{"compound": "reaction Rh(C2H4)2(acac)* + O* → Rh(C2H4)2* + CH3C(O)2CHC(CH3)O* on Rh(111) precovered with 7.6 O per nm²", "system": "1.57 nm² cell, acac: acetylacetonate", "method": "r²SCAN+rVV10//rev-vdW-DF2", "remark": "the same calculation in rev-vdW-DF2 missed its lab check on clean surfaces' barriers; the layer has a lower arrangement that the search missed; the barrier may be too high, as the path starts above the reactants' lowest state; the layer rearranges into a higher form than its reference, and a lower one may exist; the search may have missed a lower arrangement of the layer; the barrier may be too low, as DFT didn't follow the whole path; DFT didn't follow the whole path; the slab's lower magnetic state isn't used", "ΔE‡ from the separately adsorbed reactants [eV]": 1.54}
{"compound": "the reaction CH2CHCCCHCHC* + O* → CHCHCCCHCHC* + OH* on Ir(100)", "method": "rev-vdW-DF2", "remark": "this method missed its lab check", "ΔE‡ from the separately adsorbed reactants [eV]": 1.10}
{"compound": "reaction TiCpCl3* + SiI3* → TiCpCl2* + SiClI3* on Si-terminated C49-TiSi2(021) (axes a < c < b)", "method": "optB88-vdW//rev-vdW-DF2", "remark": "the same calculation in rev-vdW-DF2 missed its lab check; an adsorbed state has a lower form, perhaps behind a barrier; the surface itself rearranges; an adsorbate has partly split; only an estimate, as no saddle converged; further bonds break past the saddle", "ΔE‡ from the separately adsorbed reactants [eV]": 0.53}
{"compound": "ligand-elimination step Ni(CH2CHCH2)* + O* → Ni* + CH2CHCH2O* on Ni(111)", "method": "optB88-vdW//rev-vdW-DF2", "remark": "the same calculation in rev-vdW-DF2 missed its lab check; only an estimate, as no saddle converged", "ΔE‡ from the separately adsorbed reactants [eV]": 1.49}
{"compound": "Al(CH3CH(CH2)CH3)2* + CuCl* → Al(CH3CH(CH2)CH3)2Cl* + Cu* over the η2-CuAl(001) surface terminated by Al and Cu (cell axes b < c < a)", "method": "r²SCAN+rVV10//rev-vdW-DF2", "remark": "the same calculation in rev-vdW-DF2 missed its lab check", "ΔE‡ from the separately adsorbed reactants [eV]": 0.33}
{"compound": "conversion of adsorbed Al(CH3)3F and adsorbed RuF4 into adsorbed Al(CH3)2F and adsorbed Ru(CH3)F4 on Al/Ru-terminated RuAl(110)", "method": "RPBE//rev-vdW-DF2", "remark": "a bond is so stretched that an adsorbate may be little more than its pieces; the path may not begin at the reactant's pose; further bonds break past the saddle", "ΔE‡ from the separately adsorbed reactants [eV]": 0.89}
{"compound": "reaction SiN(CH3)2* + H* → HN(CH3)2* + Si* on Sc/Si-terminated ScSi(010) (axes c < a < b)", "method": "optB88-vdW//rev-vdW-DF2", "remark": "the same calculation in rev-vdW-DF2 missed its lab check; a lower path, on which other bonds change too, may exist", "ΔE‡ from the separately adsorbed reactants [eV]": 1.95}
{"compound": "reaction of adsorbed MoCl5 with adsorbed SiH3 to adsorbed MoCl4 and adsorbed SiH3Cl on Mo/Si-terminated tetragonal MoSi2(110)", "method": "rev-vdW-DF2", "remark": "this method missed its lab check", "ΔE‡ from the separately adsorbed reactants [eV]": 0.59}
{"compound": "the reaction Al(CH3)3F* + MoF5* → Al(CH3)2F* + Mo(CH3)F5* on Mo(111)", "method": "r²SCAN+rVV10//rev-vdW-DF2", "remark": "the same calculation in rev-vdW-DF2 missed its lab check; only an estimate, as no saddle converged; further bonds break past the saddle", "ΔE‡ from the separately adsorbed reactants [eV]": 1.85}
{"compound": "MoBr4* + Si* → MoBr3* + SiBr* on Si-terminated Mo3Si(110) with a Si precoverage of 17.7 per nm²", "system": "1.35 nm² cell", "method": "optB88-vdW//rev-vdW-DF2", "remark": "the same calculation in rev-vdW-DF2 missed its lab check on clean surfaces' barriers; the surface itself rearranges; the barrier may be too high, as the path starts above the reactants' lowest state; the search may have missed a lower arrangement of the layer; a lower path, on which other bonds change too, may exist; the barrier may be too low, as DFT didn't follow the whole path; DFT didn't follow the whole path", "ΔE‡ from the separately adsorbed reactants [eV]": 1.10}
{"compound": "*Al(CH3)2Cl2 + *NiCl → *Al(CH3)Cl2 + *Ni(CH3)Cl on Al-terminated Ni2Al3(10-11)", "method": "r²SCAN+rVV10//rev-vdW-DF2", "remark": "the same calculation in rev-vdW-DF2 missed its lab check; the saddle is only one stage's, and another may be higher; DFT didn't follow the whole path", "ΔE‡ from the separately adsorbed reactants [eV]": 0.32}
{"compound": "reaction Ni(EtCp)2* + H* → Ni(EtCp)* + EtCpH* on Al-terminated NiAl(100)", "system": "EtCpH: 1-ethylcyclopentadiene", "method": "rev-vdW-DF2", "remark": "this method missed its lab check; the path may rise further; only an estimate, as no saddle converged", "ΔE‡ from the separately adsorbed reactants [eV]": 1.25}
{"compound": "reaction H2O* + O* → 2 OH* on Si-terminated NbSi2(10-12) precovered with 13.7 O per nm²", "system": "1.53 nm² cell", "method": "optB88-vdW//rev-vdW-DF2", "remark": "the same calculation in rev-vdW-DF2 missed its lab check on clean surfaces' barriers; the surface itself rearranges; the layer rearranges into a lower form than its reference; the layer rearranges into a higher form than its reference, and a lower one may exist; the layer has a lower arrangement that the search missed; may include a further rebuilding of the surface; the barrier may be too low, as DFT didn't follow the whole path", "ΔE‡ from the separately adsorbed reactants [eV]": 0.05}
{"compound": "reaction Zr(CH3CH(CH2)CH3)Cl3* + H* → ZrCl3* + CH3CH(CH3)CH3* on Al-terminated D023-ZrAl3(110)", "method": "optB88-vdW//rev-vdW-DF2", "remark": "the same calculation in rev-vdW-DF2 missed its lab check", "ΔE‡ from the separately adsorbed reactants [eV]": 0.77}
{"compound": "the reaction AlCl3* + CuCl* → AlCl4* + Cu* on Al/Cu-terminated θ-CuAl2(101)", "method": "optB88-vdW//rev-vdW-DF2", "remark": "the same calculation in rev-vdW-DF2 missed its lab check", "ΔE‡ from the separately adsorbed reactants [eV]": 0.49}
{"compound": "reaction of adsorbed CH3OH with adsorbed O to give adsorbed CH3O and adsorbed OH on Ru(10-15) pre-covered with 8.9 O atoms per nm²", "system": "1.35 nm² cell", "method": "optB88-vdW//rev-vdW-DF2", "remark": "the same calculation in rev-vdW-DF2 missed its lab check on clean surfaces' barriers; the layer rearranges into a higher form than its reference, and a lower one may exist; the search may have missed a lower arrangement of the layer; a lower minimum lies just before the saddle; the top lies below the separated reactants or products", "ΔE‡ from the separately adsorbed reactants [eV]": -0.11}